vdW-DF-cx predicts that ZrTiS6 (Pm) has a magnetization M of 0.0 μB per atom. r2SCAN+U predicts that Fe₅NbO₁₀ (P-1, triclinic) has a magnetization M of 0.3 μB per atom. DFT (r2SCAN) predicts that Mg₁₃Se₇S₆ (R-3, rhombohedral) has a magnetization M of 0.0 μB per atom. DFT (r2SCAN) gives Cs₂SrGeO₄ (P2₁/c, monoclinic) a magnetization M of 0.0 μB per atom. DFT (r2SCAN) gives LiAl₂ (P6₃/mmc, hexagonal) a magnetization M of 0.0 μB per atom. DFT (r2SCAN) predicts that Ba₃C₆F₅ (P3m1, trigonal) has a magnetization M of 0.0 μB per atom. DFT (r2SCAN) predicts that RaPbF₆ (Cmme, orthorhombic) has a magnetization M of 0.0 μB per atom. DFT (r2SCAN) predicts that ZrAlAs (P4/nmm, tetragonal) has a magnetization M of 0.0 μB per atom.